Simulation summary

- BaSn5Te6 (C2/m, no. 12): PBEsol (remark: without LO-TO splitting) highest optical phonon frequency at Γ 122 cm⁻¹
- NaBaAgSnSe4 (I-4): PET-MAD-S 1.6 (machine-learned potential) (remark: without LO-TO splitting) highest optical phonon frequency at Γ 229 cm⁻¹
- MnCo2Ga3 (P4/mmm, no. 123): PET-OMat-S (machine-learned potential) (remark: without LO-TO splitting) highest optical phonon frequency at Γ 246 cm⁻¹
- BaScAuS3 (P21/m, no. 11): MACE-MPA-0 (machine-learned potential) (remark: without LO-TO splitting) highest optical phonon frequency at Γ 284 cm⁻¹
- Ni6Zn2Ge (P-62m, no. 189): PBEsol (remark: without LO-TO splitting) highest optical phonon frequency at Γ 289 cm⁻¹
- Fe5CoPt4 (Pmmm, no. 47): PBEsol (remark: without LO-TO splitting) highest optical phonon frequency at Γ 254 cm⁻¹
- Rb2KAt3 (P-3m1, no. 164): PBEsol (remark: without LO-TO splitting) highest optical phonon frequency at Γ 110 cm⁻¹
- Ta8W (I4/mmm, no. 139): PBEsol (remark: without LO-TO splitting) highest optical phonon frequency at Γ 158 cm⁻¹